{"compound": "KSrBi", "space_group": "P6₃/mmc, no. 194", "system": "(10-10) face, 10.2 Å thick film", "method": "WC", "surface energy [J m⁻²]": 0.9}
{"compound": "InAlBSb₃", "space_group": "Cm, no. 8", "system": "(010) face, 6.2 Å thick film", "method": "SevenNet-l3i5 (machine-learned potential)", "surface energy [J m⁻²]": 0.4}
{"compound": "calcium iridate", "space_group": "R-3, no. 148", "system": "(0001) face, 14.5 Å thick film", "method": "DFT-PBEsol", "surface energy [J m⁻²]": 0.7}
{"compound": "SrRuIrGa₂", "space_group": "I-4m2, no. 119", "system": "(100) face, 10.6 Å thick film", "method": "r2SCAN+SOC", "remark": "doubtful: it includes the strain energy of another functional's geometry", "surface energy [J m⁻²]": 1.5}
{"compound": "MgZnIn", "space_group": "P-6m2", "system": "(11-20) surface, 9.3 Å film", "method": "r2SCAN+SOC", "surface energy [J m⁻²]": 0.7}
{"compound": "Fe₃Co₄Ge₂", "space_group": "P-3m1, no. 164", "system": "(0001) face, 14.8 Å thick film", "method": "DFT-PBEsol", "surface energy [J m⁻²]": 2.5}
{"compound": "Cs₂PdBi₂", "space_group": "Cmcm, no. 63", "system": "(010) face, 22.7 Å thick film", "method": "r2SCAN+D3(BJ)", "surface energy [J m⁻²]": 0.2}
{"compound": "BaAgF₅", "space_group": "P-1, no. 2", "system": "(100) face, 8.3 Å thick film", "method": "DFT-r2SCAN", "surface energy [J m⁻²]": 0.4}
{"compound": "MnPtCu2", "space_group": "I4/mmm", "system": "(100) surface, 3.7 Å film", "method": "PET-OMat-S (machine-learned potential)", "surface energy [J m⁻²]": 1.7}
{"compound": "uranium oxysulphide", "space_group": "P4/nmm, no. 129", "system": "(100) face, 9.4 Å thick film", "method": "DFT-PBEsol", "surface energy [J m⁻²]": 1.0}
{"compound": "Nb₄ZnSi", "space_group": "P4/mcc, no. 124", "system": "(101) face, 7.8 Å thick film", "method": "DFT-r2SCAN", "surface energy [J m⁻²]": 2.4}
{"compound": "PdNiCu₂", "space_group": "R-3m, no. 166", "system": "(11-20) face, 7.8 Å thick film", "method": "DFT-PBEsol", "surface energy [J m⁻²]": 2.0}
{"compound": "Nb₂Ni", "space_group": "I4/mcm, no. 140", "system": "(101) face, 11.4 Å thick film", "method": "MACE-MPA-0 (machine-learned potential)", "surface energy [J m⁻²]": 2.2}
{"compound": "Ti5In6", "space_group": "Immm", "system": "(001) surface, 19.8 Å film", "method": "DFT-r2SCAN", "surface energy [J m⁻²]": 1.4}
{"compound": "Ru₂Co₃", "space_group": "C2/m, no. 12", "system": "(100) face, 3.6 Å thick film", "method": "DFT-r2SCAN", "surface energy [J m⁻²]": 2.6}
{"compound": "ordered Mg₀.₄Cd₀.₂Zn₀.₄Se", "space_group": "Imm2, no. 44", "system": "(100) face, 6.2 Å thick film", "method": "DFT-HSE06", "surface energy [J m⁻²]": 0.4}